Calculated properties

Calculations on P63mc CdSe (10-10) with a Fm-3m PbS (111) overlayer with r2SCAN+rVV10 with HSE06 band edges yield a valence band step from CdSe to PbS of 1.11 eV and a conduction band step from CdSe to PbS of 0.101 eV. With r2SCAN+rVV10 with HSE06 band edges, we obtain for Pm-3m SrTiO3 (110) with a P-43m Cu3TaS4 (110) overlayer, fit 2 a valence band step from SrTiO3 to Cu3TaS4 of 2.22 eV and a conduction band step from SrTiO3 to Cu3TaS4 of 1.73 eV.